Computed values

Within r2SCAN meta-GGA, Ag3As2K3 in R-3m, #166 is found to have a total (electronic + ionic) dielectric constant of 12.2.

Within mBEEF, Br2CsIn in R-3m, #166 (+1.5% biaxial strain in the (0001) plane) is found to have an average volume per atom of 44.8 Å³/atom.

Ge3Pt6Si in C2/m, #12 (-0.8% uniaxial strain along [100]) was studied in DFT (PBEsol) (remark: without LO-TO splitting), where its top zone-centre optical mode equals 267 cm^-1.

Within MACE-MPA-0+D3(BJ) (machine-learned potential), AgHg2InSe2S2 in Fmm2 is found to have a B_0 of 50 GPa.

CdPb2S2Se in Cm, #8 (+1% biaxial strain in the (001) plane) was studied in HSE06 hybrid DFT, where its theoretical bandgap equals 1.41 eV.

B2NP in P-4m2 (at 6 GPa) was studied in DFT (PBEsol), where its frequency of the lowest Γ-point optical mode (negative values denote imaginary frequencies) equals 395.3 cm^-1, its mean κ_lat (T = 300 K) equals 168.4 W/m-K, its phonon thermal conductivity perpendicular to the c-axis at 300 K equals 167.9 W/m-K, its κ_L along the c axis at 300 K equals 169.5 W/m-K and its Tr(κ_L)/3 at 300 K with zero isotopic mass variance equals 179.4 W/m-K.

Within r2SCAN meta-GGA, Al2CuW in P4/mmm, #123 is found to have a basal-plane ρλ of 8.315 10⁻¹⁶ Ω m² and a ρλ figure of merit for c-axis transport of 8.727 10⁻¹⁶ Ω m².

IrNb3 in Pm-3n, #223 was studied in MACE-MPA-0 (machine-learned potential), where its frequency of the lowest Γ-point optical mode (negative values denote imaginary frequencies) equals 70.12 cm^-1.

Within PET-OMat-S (machine-learned potential), MgZn2Sn2Se5 in R3m is found to have a frequency of the lowest Γ-point optical mode (negative values denote imaginary frequencies) of -66.79 cm^-1.

Cd2HgSTe3Zn in Amm2, #38 was studied in r2SCAN meta-GGA, where its average volume per atom equals 31.0 Å³/atom.

AgPt2Zn in Pmm2, #25 was studied in DFT (PBEsol), where its B_0 equals 189 GPa.

AuInMg in F-43m, #216 was studied in LAK, where its E_form equals -0.40 eV atom⁻¹.